Computed values

- monoclinic H2AlCoO4 [Cm]: RPA@r²SCAN ΔH_mix relative to HCoO2 (Cmc21) and HAlO2 (Cmc21) 6.463 meV per atom